reaction Ti(CH3)Cp2* → Ti(CH3)(Cp)* + (Cp)* on Si-terminated C49-TiSi2(021) (axes a < c < b) / r2SCAN+rVV10//rev-vdW-DF2 (remark: the same calculation in rev-vdW-DF2 missed its lab check; DFT didn't follow the whole path) / forward activation barrier from the adsorbed reactant: 1.23 eV